Task: estimate the r²SCAN result for tetragonal Bi2PoO4Se (space group P4/mmm).
Answer: electron effective mass for density of states calculations 0.26 m₀, effective density of states at the conduction band edge at 300 K 3.3e+18 cm⁻³, energy separation to the next conduction band 0.58 eV, effective mass of holes 0.69 m₀, mdh* 2.7 m₀ and hole effective density of states (Nv) at 300 K 1.1e+20 cm⁻³

Q: What does r²SCAN+rVV10 give for RbPdI2Br6 (space group P1)?
A: The electron effective mass for density of states calculations is 2.7 m₀, the effective density of states at the conduction band edge at 300 K is 1.1e+20 cm⁻³, the energy separation to the next conduction band of the same spin is 0.25 eV, the effective mass of holes is 2.8 m₀, the mdh* is 4.1 m₀ and the hole effective density of states (Nv) at 300 K is 2.1e+20 cm⁻³.

Task: estimate the r²SCAN+rVV10 result for monoclinic Ca2YAgTe4 (space group P2/m).
Answer: electron effective mass for density of states calculations 0.79 m₀, effective density of states at the conduction band edge at 300 K 1.8e+19 cm⁻³, energy separation to the next conduction band 1.30 eV, effective mass of holes 0.55 m₀, mdh* 0.89 m₀ and hole effective density of states (Nv) at 300 K 2.1e+19 cm⁻³

Task: estimate the r²SCAN+rVV10 result for HgGa2Se3S (space group P1).
Answer: electron effective mass for density of states calculations 0.16 m₀, effective density of states at the conduction band edge at 300 K 1.7e+18 cm⁻³, energy separation to the next conduction band 1.58 eV, effective mass of holes 0.76 m₀, mdh* 1.0 m₀ and hole effective density of states (Nv) at 300 K 2.6e+19 cm⁻³

Task: estimate the r²SCAN+rVV10 result for rhombohedral Ba3HoInS6 (space group R-3c).
Answer: electron effective mass for density of states calculations 0.73 m₀, effective density of states at the conduction band edge at 300 K 1.6e+19 cm⁻³, energy separation to the next conduction band 0.22 eV, effective mass of holes 1.7 m₀, mdh* 4.6 m₀ and hole effective density of states (Nv) at 300 K 2.5e+20 cm⁻³

Q: What does r²SCAN+U give for monoclinic Fe4Nb2O9 (space group Cc)?
A: The electron effective mass for density of states calculations is 3.4 m₀, the effective density of states at the conduction band edge at 300 K is 1.6e+20 cm⁻³, the energy separation to the next conduction band of the same spin is 0.00 eV, the energy separation to the opposite-spin conduction band minimum is 0.05 eV, the effective mass of holes is 20 m₀ and the mdh* is 12 m₀.

Task: estimate the r²SCAN+rVV10 result for Rb5PdPoO2 (space group P4/mmm).
Answer: electron effective mass for density of states calculations 13 m₀, effective density of states at the conduction band edge at 300 K 1.2e+21 cm⁻³, energy separation to the next conduction band of the same spin 0.54 eV, effective mass of holes 6.0 m₀, mdh* 6.9 m₀ and hole effective density of states (Nv) at 300 K 4.6e+20 cm⁻³

Task: estimate the r²SCAN result for orthorhombic YAlO3 (space group Pnma).
Answer: electron effective mass for density of states calculations 3.5 m₀, effective density of states at the conduction band edge at 300 K 1.6e+20 cm⁻³, energy separation to the next conduction band 0.10 eV, effective mass of holes 2.3 m₀, mdh* 3.2 m₀ and hole effective density of states (Nv) at 300 K 1.4e+20 cm⁻³